Simulation summary

We ran r2SCAN ΔSCF on r2SCAN+rVV10 geometries on a Cl atom (bonded to Hf; one of 4 alike) of intact adsorbed HfCl4 on NH2/H-terminated AlN(10-10) (one NH2 on each top-layer Al, one H on each top-layer N) (coverage 1.08 per nm²) (remark: its lab check passed, but had no case like this) and found that its core-level Cl 2p3/2 binding energy (from the vacuum level of the adsorbate-free surface, calibrated to one measured line) is 202.48 eV.